* rhombohedral NaBiZr2O6 (R3, rhombohedral), N-for-O substitution (4-fold site), on 1 of 18 sublattice sites: r²SCAN+D3(BJ) energy of substitution 5.15 eV
* trigonal BaLa2Se3 (P-3m1, trigonal), Te-for-Se substitution (next to 3 Ba and 3 La), on 1 of 12 sublattice sites: SevenNet-0 (machine-learned potential) energy of substitution 0.58 eV
* cubic NiBi2 (Pa-3, cubic), Sb-for-Bi substitution, on 1 of 16 sublattice sites: MACE-MPA-0 (machine-learned potential) energy of substitution -0.25 eV
* trigonal Li2CuAs (P-3m1, trigonal), Zn-for-Li substitution, on 1 of 36 sublattice sites: DFT-HSE06 energy of substitution 1.67 eV
* Ruddlesden-Popper Ba2ZrO4 (I4/mmm, tetragonal), Cs-for-Ba substitution, on 1 of 10 sublattice sites: r²SCAN+D3(BJ) energy of substitution 4.82 eV
* orthorhombic TiGeTe4 (Cmc21, orthorhombic), P-for-Te substitution (site 4 of 4), on 1 of 24 sublattice sites: r²SCAN+D3(BJ)-ATM energy of substitution 0.65 eV
* Li3SrTa4O12 (Im-3), Zn substituting for Li, 1 in 6: DFT-HSE06 energy of substitution 3.58 eV
* orthorhombic HfPdSi (Pnma, orthorhombic), Bi-for-Si substitution, on 1 of 8 sublattice sites: GAM energy of substitution 3.82 eV
* HfS2Br2, Te substituting for S (site 2 of 2) in a sheet, 1 in 12: DFT-r2SCAN energy of substitution 0.97 eV
* orthorhombic Pb7HgTe8 (Pmmm, orthorhombic), Bi-for-Te substitution (site 1 of 5), on 1 of 16 sublattice sites: optB86b-vdW (remark: doubtful: it includes the strain energy of another functional's geometry) energy of substitution 1.42 eV
* rhombohedral ScZrN2 (R-3m, rhombohedral), C-for-N substitution, on 1 of 14 sublattice sites: DFT (LDA) (remark: doubtful: it includes the strain energy of another functional's geometry) energy of substitution 2.86 eV
* TaAu5 (Amm2), Hf substituting for Ta, 1 in 6: WC (remark: doubtful: it includes the strain energy of another functional's geometry) energy of substitution -1.39 eV
* monoclinic BaLa5Sb6 (C2/m, monoclinic), Zr-for-La substitution (site 3 of 3), on 1 of 15 sublattice sites: SevenNet-0 (machine-learned potential) energy of substitution 1.46 eV
* Ti5Sn3 (P63/mcm), Mn substituting for Ti (15-fold site), 1 in 20: DFT-HSE06 energy of substitution 0.66 eV
* Y2Pt3CuGe4 (C222), Ni substituting for Pt (4-fold site), 1 in 9: DFT (LDA) (remark: doubtful: it includes the strain energy of another functional's geometry) energy of substitution 0.46 eV
* TlSe-type InGaTe2 (I4/mcm), Cd substituting for Ga, 1 in 8: r²SCAN+SOC (remark: doubtful: it includes the strain energy of another functional's geometry) energy of substitution 0.17 eV
* tetragonal Ca2ZnSi2O7 (P-421m, tetragonal), Bi-for-Zn substitution, on 1 of 4 sublattice sites: PET-OMat-S+D3(BJ) (machine-learned potential) energy of substitution 2.80 eV
* tetragonal Ta3Ru4Al (P4/mmm, tetragonal), Zn-for-Al substitution, on 1 of 4 sublattice sites: DFT-PBEsol energy of substitution 1.06 eV
* Cu2ZnSnSe4 (I-42m), Rh substituting for Sn, 1 in 4: DFT-PBEsol energy of substitution 1.37 eV
* rhombohedral Ge3Si3N8 (R3, rhombohedral), Bi-for-Ge substitution, on 1 of 6 sublattice sites: DFT-PBEsol energy of substitution 4.61 eV
* chalcopyrite ZnSnP2 (I-42d), Bi substituting for P, 1 in 16: DFT-HSE06 (remark: doubtful: it includes the strain energy of another functional's geometry) energy of substitution 1.18 eV
* D019 MoCo3 (P63/mmc), W substituting for Co, 1 in 18: BEEF-vdW (remark: doubtful: it includes the strain energy of another functional's geometry) energy of substitution 1.08 eV
* YCuAl (P31m), Pb substituting for Al, 1 in 9: DFT-r2SCAN energy of substitution 0.29 eV
* TaRhCo4 (F-43m), Hf substituting for Ta, 1 in 4: r²SCAN+rVV10 energy of substitution -0.61 eV
* orthorhombic Fe4OF7 (Imm2, orthorhombic), Os-for-Fe substitution (site 1 of 3), on 1 of 12 sublattice sites: DFT-r2SCAN (remark: doubtful: it includes the strain energy of another functional's geometry) energy of substitution 5.21 eV
* tetragonal Sr2Ir2InSi (P4mm, tetragonal), Ba-for-Sr substitution (9-fold site), on 1 of 8 sublattice sites: DFT-r2SCAN energy of substitution 0.22 eV
* orthorhombic CaTl2O4 (Cmcm, orthorhombic), Cd-for-Ca substitution, on 1 of 6 sublattice sites: r²SCAN+SOC (remark: doubtful: it includes the strain energy of another functional's geometry) energy of substitution 4.35 eV
* Ti2AlN (P63/mmc), Li substituting for Al, 1 in 8: r²SCAN+SOC energy of substitution 1.72 eV
* trigonal Nb3V2CN4 (P3m1, trigonal), Bi-for-Nb substitution (site 1 of 3), on 1 of 12 sublattice sites: DFT-HSE06 energy of substitution 7.95 eV
* Pb3Sn2HgTe6 (P-1), Bi substituting for Te (next to 3 Pb and 3 Sn), 1 in 18: BEEF-vdW (remark: doubtful: it includes the strain energy of another functional's geometry) energy of substitution 1.28 eV
* hexagonal Ti2TaB6 (P6/mmm, hexagonal), Ga-for-B substitution, on 1 of 18 sublattice sites: PET-OMAD-S (machine-learned potential) energy of substitution 3.69 eV
* orthorhombic Ca3InNSb2 (Immm, orthorhombic), Si-for-Sb substitution, on 1 of 10 sublattice sites: DFT (LDA) (remark: doubtful: it includes the strain energy of another functional's geometry) energy of substitution 1.93 eV